Computed values

Calculations on Y4C5 (space group Pbam) with r²SCAN yield a mean atomic volume of 16.1 Å³/atom.

With r²SCAN, we obtain for the (0001) surface of TaRhGa (space group P63/mmc) a specific surface energy of 1.95 J/m2.

Calculations on Sr3Zr4Sn(AsO4)8 (space group Cm) with r2SCANh yield a net magnetization of 0.00 Bohr magnetons per atom.

Calculations on ScHf4NbSi4 (space group Pm) with r²SCAN yield a ⟨γ⟩_Wulff of 2.11 J/m2, a Wulff shape flatness of 1.01, an elongation of the Wulff shape of 1.02, a degree of sphericity of the equilibrium crystal habit of 0.95 and an energy of formation of a 5 nm nanocrystal of -0.521 eV per atom.